Computed values

Task: estimate the DFT (PBEsol) result for a P_i center in zinc-blende SiC (net charge +5 e).
Answer: phosphorus–carbon distance for the 2 closest carbon neighbors 1.76 angstrom, k_stretch(P–C) for the 2 nearest C atoms 14.4 eV/Å², d(P–C) for the 3rd–4th nearest C atoms 1.90 angstrom, k_stretch(P–C) for the 3rd–4th nearest C 4.9 eV/Å², distance between P and its nearest Si neighbour 2.40 angstrom and spring constant for stretching between phosphorus and the closest silicon atom 8.6 eV/Å²